Simulation summary

BiAlO3(11-20) [R3c] deposited on CaF2(110) [Fm-3m]
functional: r²SCAN+rVV10 with HSE06 band edges
conduction offset (film less substrate): -2.99 eV

SrYMnS4 in P-1
functional: DFT-r2SCAN
electron mass (at 12° from the normal to the bc plane): 2.6 m_e
electron mass (at 21° from b): 8.9 m_e
electron mass (at 15° from [011]): 35 m_e

SrPtZn4 in P-6m2
functional: DFT-r2SCAN
field gradient Vzz (Pt): -6.31 ×10²¹ V/m²
field gradient's asymmetry (Pt): 0.00

Ca2Au3Zn6 intermetallic in No. 189, Au-197 Mossbauer data
functional: DFT-r2SCAN
quadrupole splitting (Au): -2.34 mm/s
field gradient Vzz (Au): -20.4 ×10²¹ V/m²
field gradient's asymmetry (Au): 0.71

ZrTa3Fe8 intermetallic in No. 160
functional: r²SCAN + spin-orbit coupling
orbital moments (spins along c, Zr): -0.031 μB
orbital moments (spins along a, Zr): -0.031 μB

PbVO2(SeO3)F in No. 61, based on the r2SCAN crystal structure
functional: G₀W₀@r²SCAN, plus r²SCAN's shift by spin-orbit coupling
computed least direct gap: 4.65 eV

MgCdSe2 (magnesium cadmium selenide) in No. 115
functional: r²SCAN+rVV10 and r²SCAN
hole polaron mass: 1.1 m_e

Ni(111) on LaScO3(010) (orthorhombic perovskite structure)
functional: r²SCAN+rVV10
spacing: 1.54 Å